DFT results

crystal & space group & case & functional & result \\
\hline
trigonal Sn3Fe2La9 & P-3m1, trigonal & - & PBEsol & near-Fermi-level density of states (DOS, window half-width ≈ 0.4 eV) 0.767 states/eV per atom \\
tetragonal In8CuCoNi2 & P422, tetragonal & at the lattice parameters of Ni2AgCuIn8 & PBEsol & near-Fermi-level density of states (DOS, window half-width ≈ 0.4 eV) 0.608 states/eV per atom; Voigt–Reuss–Hill shear modulus 23.95 GPa; Young's modulus E in the Hill approximation 64.03 GPa; elastic tensor component C11 102.9 GPa; elastic tensor component C12 53.09 GPa; elastic tensor component C13 48.24 GPa \\